Computed values

Ta2O5 (I4/mmm)
functional: PBE
energy relative to the Pmmn structure: 111.0 meV/atom

Nb$_2$O$_5$ (niobium pentoxide) (P2/m)
functional: PBEsol
energy relative to the Pmmn structure: 12.72 meV/atom

CoSi (cobalt monosilicide) (Fm$\bar{3}$m)
functional: RPBE
remark: doubtful: it includes the strain energy of another functional's geometry
energy relative to the Pmmn structure: 514.5 meV/atom

MgZnO$_2$ (R$\bar{3}$m)
functional: PBEsol
remark: doubtful: it includes the strain energy of another functional's geometry
energy relative to the Pmmn structure: 4.21 meV/atom

V2O5 (C2/m)
functional: LDA+U
remark: doubtful: it includes the strain energy of another functional's geometry
energy relative to the Pmmn structure: 111.9 meV/atom

MgCo2O4 (Fd-3m), started as I41/amd
functional: WC
remark: doubtful: it includes the strain energy of another functional's geometry
energy relative to the Pmmn structure: -47.81 meV/atom

HfZrO$_4$ (HZO) (P2$_1$/c)
functional: MACE-MPA-0+D3(BJ) (machine-learned potential)
energy relative to the Pmmn structure: 17.11 meV/atom

NiSi (Fm-3m)
functional: PET-OMat-S (machine-learned potential)
energy relative to the Pmmn structure: 488.3 meV/atom